First-principles data

BEEF-vdW on rev-vdW-DF2 geometries gives an ordered monolayer of the phosphonic acid C6H2F5O3P (R-PO(OH)2 → RPO3H* + ½ H2, R = pentafluorophenyl) on adsorbate-free Cu(111) surface (3.64 molecules/nm², 2 per cell) (remark: this kind of calculation missed its lab check; such changes were mostly too negative) a change in work function on coating of 0.43 eV.
r2SCAN+rVV10//rev-vdW-DF2 gives the dissociation of adsorbed N2O into adsorbed NO and N on Rh(111) at an EtCp precoverage of 1.9 nm⁻² (supercell area of 1.57 nm²) (remark: not checked against measurements; the slab's lower magnetic state isn't used) a reaction energy (each species adsorbed separately) of -1.83 eV.